First-principles data

Q: What does DFT (r2SCAN) give for orthorhombic dimanganese boride?
A: The mean Bader basin volume (Mn) is 9.6 Å³ and the mean Bader basin volume (B) is 8.2 Å³.

Q: What does r2SCAN+U give for the strontium titanium molybdenum oxide Sr3Ti2MoO9 (C2/m)?
A: The nearest neighbours (Ti–O) is 1.92 Å, the nearest neighbours (Mo–O) is 1.98 Å and the nearest neighbours (Sr–O) is 2.76 Å.